Simulation summary

Q: What does r²SCAN give for AuCu2Rh (P4/mmm)?
A: The size of the spin moment per rhodium atom with spin-orbit interaction included is 0.42 μB.

Task: estimate the HSE result for C20H26CdN4O12S2 (P-1).
Answer: calculated direct gap Eg^dir 3.76 eV and bandgap calculated with spin–orbit coupling (SOC) 3.73 eV

Q: What does r2SCAN+U+rVV10 give for MnNp2Cl8 (C2/m)?
A: The minimum manganese–chlorine bond distance d_min is 2.53 angstrom and the minimum neptunium–chlorine bond distance d_min is 2.72 angstrom.

Task: estimate the r²SCAN result for SnInZr6 (P-6m2).
Answer: E_form -0.34 eV/atom